DFT results

According to r2SCAN+U, RbAgPuBr6 in P-31c has a magnetization M of 0.4 μ_B/atom. At the HSE level, Li2SrGeO2S2 in C2 shows a calculated minimum direct energy gap of 4.73 eV and a calculated band gap including spin-orbit coupling of 4.72 eV. At the r2SCAN+rVV10 level, TlCaBiCl6 in P-31c shows a ΔE(VB1–VB2) of 0.16 eV. According to r²SCAN, Sc2AgAl3 in Fmmm has a principal component of the electric field gradient at the silver site of 5.94 ×10²¹ V/m² and an EFG asymmetry parameter η at the Ag site of 0.02.